Simulation summary

YSc2N3 in P-3m1 by PBE → average volume per atom 12.6 Å³ per atom
Cd5S3Se2 in Cm, -1.5% biaxial strain in the (001) plane by PBE → average volume per atom 27.1 Å³ per atom